We ran r2SCAN on Ba₃La₄O₉ (R3) and found that its √⟨u²⟩ per Cartesian component for Ba at 298 K is 0.120 Å, its √⟨u²⟩ per Cartesian component for La at 298 K is 0.086 Å and its √⟨u²⟩ per Cartesian component for O at 298 K is 0.134 Å.
When Mg₆SiSn₂ (Immm) is calculated with r2SCAN, the √⟨u²⟩ per Cartesian component for Mg at 298 K is 0.108 Å, the √⟨u²⟩ per Cartesian component for Sn at 298 K is 0.090 Å and the √⟨u²⟩ per Cartesian component for Si at 298 K is 0.090 Å.
We ran r2SCAN on AgSTl (Pnma) and found that its √⟨u²⟩ per Cartesian component for Tl at 298 K is 0.176 Å, its √⟨u²⟩ per Cartesian component for Ag at 298 K is 0.181 Å and its √⟨u²⟩ per Cartesian component for S at 298 K is 0.161 Å.
We ran r2SCAN+U on BiFeMg₂O₆ (R3) and found that its √⟨u²⟩ per Cartesian component for Bi at 298 K is 0.055 Å, its √⟨u²⟩ per Cartesian component for Mg at 298 K is 0.072 Å, its √⟨u²⟩ per Cartesian component for Fe at 298 K is 0.064 Å and its √⟨u²⟩ per Cartesian component for O at 298 K is 0.072 Å.
We ran r2SCAN on molybdenum (Mo) and found that its √⟨u²⟩ per Cartesian component for Mo at 298 K is 0.053 Å.
When Br₉Hf₂Rb (P2/c) is calculated with r2SCAN+rVV10, the √⟨u²⟩ per Cartesian component for Rb at 298 K is 0.233 Å, the √⟨u²⟩ per Cartesian component for Hf at 298 K is 0.135 Å and the √⟨u²⟩ per Cartesian component for Br at 298 K is 0.167 Å.
We ran r2SCAN on double perovskite O₆RuSr₂Tb and found that its √⟨u²⟩ per Cartesian component for Sr at 298 K is 0.088 Å, its √⟨u²⟩ per Cartesian component for Tb at 298 K is 0.063 Å, its √⟨u²⟩ per Cartesian component for Ru at 298 K is 0.054 Å and its √⟨u²⟩ per Cartesian component for O at 298 K is 0.090 Å.
We ran r2SCAN on beta-SbO2 (C2/c) and found that its √⟨u²⟩ per Cartesian component for Sb at 298 K is 0.065 Å and its √⟨u²⟩ per Cartesian component for O at 298 K is 0.080 Å.
We ran r2SCAN+rVV10 on BaIn₂S₂Se₂ (Cccm) and found that its √⟨u²⟩ per Cartesian component for Ba at 298 K is 0.119 Å, its √⟨u²⟩ per Cartesian component for In at 298 K is 0.121 Å, its √⟨u²⟩ per Cartesian component for Se at 298 K is 0.120 Å and its √⟨u²⟩ per Cartesian component for S at 298 K is 0.118 Å.
When F₆MgZn₂ (P3̄1m) is calculated with r2SCAN, the √⟨u²⟩ per Cartesian component for Mg at 298 K is 0.080 Å, the √⟨u²⟩ per Cartesian component for Zn at 298 K is 0.086 Å and the √⟨u²⟩ per Cartesian component for F at 298 K is 0.096 Å.
We ran r2SCAN on AlBa₂NdO₅ (P2₁) and found that its √⟨u²⟩ per Cartesian component for Ba at 298 K is 0.104 Å, its √⟨u²⟩ per Cartesian component for Nd at 298 K is 0.079 Å, its √⟨u²⟩ per Cartesian component for Al at 298 K is 0.074 Å and its √⟨u²⟩ per Cartesian component for O at 298 K is 0.117 Å.
When Ag₂GeK₂S₄ (Fddd) is calculated with r2SCAN, the √⟨u²⟩ per Cartesian component for K at 298 K is 0.189 Å, the √⟨u²⟩ per Cartesian component for Ag at 298 K is 0.181 Å, the √⟨u²⟩ per Cartesian component for Ge at 298 K is 0.117 Å and the √⟨u²⟩ per Cartesian component for S at 298 K is 0.139 Å.
When Ba2SrSc2O6 (I4/mmm) is calculated with r2SCAN, the √⟨u²⟩ per Cartesian component for Ba at 298 K is 0.084 Å, the √⟨u²⟩ per Cartesian component for Sr at 298 K is 0.075 Å, the √⟨u²⟩ per Cartesian component for Sc at 298 K is 0.067 Å and the √⟨u²⟩ per Cartesian component for O at 298 K is 0.098 Å.
We ran r2SCAN on B₈Nb₇Ru₆ (P6/m) and found that its √⟨u²⟩ per Cartesian component for Nb at 298 K is 0.048 Å, its √⟨u²⟩ per Cartesian component for Ru at 298 K is 0.052 Å and its √⟨u²⟩ per Cartesian component for B at 298 K is 0.065 Å.
We ran r2SCAN on C15b AuBe₅ and found that its √⟨u²⟩ per Cartesian component for Au at 298 K is 0.067 Å and its √⟨u²⟩ per Cartesian component for Be at 298 K is 0.083 Å.
When BaN₂SrZn (I4mm) is calculated with r2SCAN, the √⟨u²⟩ per Cartesian component for Ba at 298 K is 0.094 Å, the √⟨u²⟩ per Cartesian component for Sr at 298 K is 0.104 Å, the √⟨u²⟩ per Cartesian component for Zn at 298 K is 0.098 Å and the √⟨u²⟩ per Cartesian component for N at 298 K is 0.117 Å.
When Ba₂GeSe₄ (Ama2) is calculated with r2SCAN+rVV10, the √⟨u²⟩ per Cartesian component for Ba at 298 K is 0.148 Å, the √⟨u²⟩ per Cartesian component for Ge at 298 K is 0.117 Å and the √⟨u²⟩ per Cartesian component for Se at 298 K is 0.132 Å.
We ran r2SCAN+rVV10 on MnSbSe4 (P2/m) and found that its √⟨u²⟩ per Cartesian component for Mn at 298 K is 0.100 Å, its √⟨u²⟩ per Cartesian component for Sb at 298 K is 0.106 Å and its √⟨u²⟩ per Cartesian component for Se at 298 K is 0.108 Å.
When AgAlMg₂S₄ (I4̄2m) is calculated with r2SCAN, the √⟨u²⟩ per Cartesian component for Ag at 298 K is 0.157 Å, the √⟨u²⟩ per Cartesian component for Mg at 298 K is 0.114 Å, the √⟨u²⟩ per Cartesian component for Al at 298 K is 0.098 Å and the √⟨u²⟩ per Cartesian component for S at 298 K is 0.106 Å.
When CaYAgTe2Se (Cmcm) is calculated with r2SCAN+rVV10, the √⟨u²⟩ per Cartesian component for Ag at 298 K is 0.127 Å, the √⟨u²⟩ per Cartesian component for Ca at 298 K is 0.136 Å, the √⟨u²⟩ per Cartesian component for Y at 298 K is 0.098 Å, the √⟨u²⟩ per Cartesian component for Te at 298 K is 0.101 Å and the √⟨u²⟩ per Cartesian component for Se at 298 K is 0.101 Å.
When HNaO₄SiZn (P2₁2₁2₁) is calculated with r2SCAN, the √⟨u²⟩ per Cartesian component for Na at 298 K is 0.132 Å, the √⟨u²⟩ per Cartesian component for Zn at 298 K is 0.090 Å, the √⟨u²⟩ per Cartesian component for H at 298 K is 0.143 Å, the √⟨u²⟩ per Cartesian component for Si at 298 K is 0.081 Å and the √⟨u²⟩ per Cartesian component for O at 298 K is 0.105 Å.
We ran r2SCAN on GaLa₃O₆ (Cmc2₁) and found that its √⟨u²⟩ per Cartesian component for La at 298 K is 0.073 Å, its √⟨u²⟩ per Cartesian component for Ga at 298 K is 0.073 Å and its √⟨u²⟩ per Cartesian component for O at 298 K is 0.089 Å.
When GaMgNO (Pca2₁) is calculated with r2SCAN, the √⟨u²⟩ per Cartesian component for Mg at 298 K is 0.073 Å, the √⟨u²⟩ per Cartesian component for Ga at 298 K is 0.062 Å, the √⟨u²⟩ per Cartesian component for O at 298 K is 0.073 Å and the √⟨u²⟩ per Cartesian component for N at 298 K is 0.068 Å.
When MnO₆Sn₂ (P4₂/mnm) is calculated with r2SCAN+U, the √⟨u²⟩ per Cartesian component for Mn at 298 K is 0.051 Å, the √⟨u²⟩ per Cartesian component for Sn at 298 K is 0.053 Å and the √⟨u²⟩ per Cartesian component for O at 298 K is 0.072 Å.
We ran r2SCAN+U on CoMg₂Nb₂O₈ (C2/c) and found that its √⟨u²⟩ per Cartesian component for Mg at 298 K is 0.076 Å, its √⟨u²⟩ per Cartesian component for Co at 298 K is 0.075 Å, its √⟨u²⟩ per Cartesian component for Nb at 298 K is 0.063 Å and its √⟨u²⟩ per Cartesian component for O at 298 K is 0.078 Å.
When Bi₂BrO₄Sm (P4/mmm) is calculated with r2SCAN, the √⟨u²⟩ per Cartesian component for Sm at 298 K is 0.077 Å, the √⟨u²⟩ per Cartesian component for Bi at 298 K is 0.077 Å, the √⟨u²⟩ per Cartesian component for O at 298 K is 0.086 Å and the √⟨u²⟩ per Cartesian component for Br at 298 K is 0.125 Å.
We ran r2SCAN on Ba₄O₁₀PtTi₂ (Cmce) and found that its √⟨u²⟩ per Cartesian component for Ba at 298 K is 0.089 Å, its √⟨u²⟩ per Cartesian component for Pt at 298 K is 0.063 Å, its √⟨u²⟩ per Cartesian component for Ti at 298 K is 0.068 Å and its √⟨u²⟩ per Cartesian component for O at 298 K is 0.097 Å.
We ran r2SCAN+U on Mg₂NiO₃ (C2/m) and found that its √⟨u²⟩ per Cartesian component for Mg at 298 K is 0.063 Å, its √⟨u²⟩ per Cartesian component for Ni at 298 K is 0.059 Å and its √⟨u²⟩ per Cartesian component for O at 298 K is 0.064 Å.
When Al₃CrO₈Zn₂ (R3̄m) is calculated with r2SCAN+U, the √⟨u²⟩ per Cartesian component for Zn at 298 K is 0.065 Å, the √⟨u²⟩ per Cartesian component for Al at 298 K is 0.058 Å, the √⟨u²⟩ per Cartesian component for Cr at 298 K is 0.053 Å and the √⟨u²⟩ per Cartesian component for O at 298 K is 0.062 Å.
We ran r2SCAN+rVV10 on B1 rubidium iodide and found that its √⟨u²⟩ per Cartesian component for Rb at 298 K is 0.190 Å and its √⟨u²⟩ per Cartesian component for I at 298 K is 0.190 Å.
We ran r2SCAN on Y2BiIrO8 (Cmmm) and found that its √⟨u²⟩ per Cartesian component for Y at 298 K is 0.072 Å, its √⟨u²⟩ per Cartesian component for Bi at 298 K is 0.066 Å, its √⟨u²⟩ per Cartesian component for Ir at 298 K is 0.054 Å and its √⟨u²⟩ per Cartesian component for O at 298 K is 0.089 Å.
We ran r2SCAN on CoNa₂Se₂ (Ibam) and found that its √⟨u²⟩ per Cartesian component for Na at 298 K is 0.164 Å, its √⟨u²⟩ per Cartesian component for Co at 298 K is 0.122 Å and its √⟨u²⟩ per Cartesian component for Se at 298 K is 0.131 Å.